Simulation summary

MgGa$_{2}$SnAs$_{4}$ (I-42m), Si replacing Ga, in the growth that favours it most by r²SCAN+rVV10 with HSE06 band edges => defect formation energy E^f for a mid-gap Fermi level 0.20 eV
zinc blende Si$_{0.5}$Ge$_{0.5}$ (F-43m), F–O defect pair (F$_\text{i}$–O$_\text{i}$), an ordered alloy by HSE06 (remark: F_i(+1) can rearrange into a lower defect; F_i can rearrange into a lower defect) => binding energy of the complex (E$_{F}$ at the VBM, isolated defects minus complex) 0.71 eV
La$_{6}$WO$_{12}$ (R-3), W vacancy defect by r²SCAN with HSE06 band edges => number of unpaired electrons in the +4 charge state 0.00, number of unpaired electrons in the +3 charge state 1, number of unpaired electrons in the +2 charge state 0.00, number of unpaired electrons in the -1 charge state 1, number of unpaired electrons in the -2 charge state 0.00, number of unpaired electrons in the -3 charge state 1
La5Ir2 (C2/c), dilute Cu solute by r2SCAN (remark: it replaces Ir; with a chemical potential of -2.08 eV for the replaced atom) => solution energy E$_{sol}$ (elemental solute reference) -0.28 eV
InGaZnO$_{4}$ (P2/m), Li–vacancy defect pair (Li$_\text{Zn}$–Vac$_\text{Ga}$), an ordered alloy by HSE06 (remark: the host may rearrange around Li_Zn–v_Ga(+2); Li_Zn–v_Ga can rearrange into a lower defect; the host may rearrange around v_Ga(0); v_Ga can rearrange into a lower defect) => binding energy of the complex ((Li$_\text{Zn}$-Vac$_\text{Ga}$)[+2] formed from Li$_\text{Zn}$[+1] + Vac$_\text{Ga}$[0] + h⁺, isolated defects minus complex) 2.81 eV
alpha-quartz SiO2 (P3221), O vacancy by r²SCAN with HSE06 band edges (remark: further charges may be stable) => transition level ε(+2/0) measured from the VBM 2.42 eV, transition level ε(+2/0) measured down from the CBM 5.36 eV
CaNiIn$_{5}$ (P4/mmm), (100)-oriented surface, outermost layer a half layer of In, subsurface CaNiIn$_{2}$ by r2SCAN => outward shift δz of outer In atoms with respect to mid-slab -0.09 Å
kilchoanite (Ca$_{3}$Si$_{2}$O$_{7}$), neutral O vacancy defect, site 8c at 0.04 0.68 0.67, O-rich by r2SCAN => ΔE$_{f}$ 5.78 eV
α-AlF$_{3}$ (R-3c), interstitial Cu, in the growth that favours it most by r²SCAN with HSE06 band edges => defect formation energy E^f for a mid-gap Fermi level 2.31 eV
MgBe2S3 (Cc), Be on Mg's site by r²SCAN with HSE06 band edges => zero-phonon line for electron capture in charge state +1 3.96 eV, lattice reorganization energy λ (e⁻ capture, initial q = +1) 1.09 eV, mean energy of the phonons coupled to electron capture by a center of charge +1 38 meV, HR factor S, lower limit (e⁻ capture, charge state +1) 28.9, classical activation energy for non-radiative electron capture by a centre of charge +1 1.91 eV, luminescence band maximum for radiative capture of an electron by the defect with charge +1 2.88 eV
Cs$_{2}$Li$_{3}$GaO$_{4}$ (Ibam), (010)-oriented surface, outermost layer Li, subsurface Cs, from the bulk band edges by r2SCAN => valence band maximum below the vacuum level 2.87 eV
Na3SbO3 (I-43m), Te on Sb's site by r²SCAN with HSE06 band edges => emission FWHM at room temperature for hole capture in charge state 0 0.57 eV
GaTe0.75S0.25 (P63/mmc), random alloy by HSE06 => computed VBM–CBM gap 1.33 eV
cubic Laves phase NbCr$_{2}$, (110)-oriented surface, outermost layer a half layer of Cr, subsurface NbCr by r2SCAN => average surface energy 3.29 J m⁻², mean tensile surface stress τ (in-plane average) 3.5 N/m
ordered GeSe$_{0.5}$S$_{0.5}$ (Pmc2$_{1}$), Ga replacing Ge, site 2b at 0.5 0.36 0.25 by r²SCAN+rVV10 with HSE06 band edges => emission FWHM at room temperature for electron capture in charge state 0 0.37 eV
Na$_{2}$BeSiO$_{4}$ (P2$_{1}$/c), Al replacing Si, in the growth that favours it most by r²SCAN with HSE06 band edges (remark: further charges may be stable) => defect formation energy E^f for a mid-gap Fermi level 0.20 eV